fluorinated (001)-oriented m-HfO<sub>2</sub> slab with 7.6 bridge-bonded F atoms per nm², O atom (in C6H15O3Si; bonded to C and Si, and to Hf of the surface) of reacted Si(OEt)4 (split into C6H15O3Si (on Hf and O) and C2H5O (on Hf)), coverage 0.95 per nm² / PBEsol ΔSCF on r2SCAN+rVV10 geometries (remark: its lab check passed, but had no case like this; one of several forms of this termination; the surface is metastable, as it has a lower form; other products may be lower) / core-level O 1s binding energy (from the vacuum level of the adsorbate-free surface, calibrated to one measured line) 538.64 eV / core-level O 1s binding-energy shift (relative to the substrate's own line) 2.13 eV